tetragonal Al3 Au1 La1 (I4mm, no. 107) | vdW-DF-cx | density of states within about 0.2 eV of the Fermi level: 0.255 states/eV per atom